According to PET-OMat-S+D3(BJ) (machine-learned potential), Sn2ZrGeS4Se4 (space group C2) (remark: doubtful: it relaxed to a cell whose proportions differ from the given one's by over 8%) has a volume of 27.5 Å³ per atom.
According to DFT-PBE, Sc2PtPdBi2 (space group R3m) (remark: doubtful) has a shear modulus (Hill average) of 37.40 GPa, a Young's modulus (Hill average) of 98.83 GPa, an elastic constant C11 of 144.5 GPa, an elastic constant C12 of 66.79 GPa, an elastic constant C13 of 64.70 GPa and an elastic constant C33 of 147.8 GPa.
According to DFT-PBEsol, CaCu5-type lanthanum pentanickel has a density of states within about 0.2 eV of the Fermi level of 1.061 states/eV per atom, a spin polarisation near the Fermi level of -21.23 % and a largest spin moment on one atom of 0.336 μB.
According to DFT-r2SCAN, W3Mo5N8 (space group C2/m) (+1% uniaxial strain along [001]) has a volume of 10.1 Å³ per atom.